First-principles data

- ZnPd$_{3}$Ti$_{2}$ (No. 99): r2SCAN (remark: metallic, and in good metals electrons carry most of the heat) ratio of bulk to shear moduli (K/G) 3.68, longitudinal sound velocity 5.06 km s⁻¹, shear wave velocity 2.26 km s⁻¹, v$_{m}$ 2.55 km s⁻¹, θ$_{D}$ 307 K, minimum phonon thermal conductivity 0.87 W/(m·K)
- ZrCu3Zn9 (C2/m): r2SCAN ε$_{2}$^inter(3 eV) 18, ε$_{2}$^inter(5 eV) 7.0
- CaLa2HfO6 (R3): r2SCAN energy offset between the first and second valence bands 0.05 eV
- Ga$_{2}$Ba$_{2}$Ge$_{2}$As (No. 12): r2SCAN avg. Im ε$_{inter}$ for λ from 800 to 2500 nm 19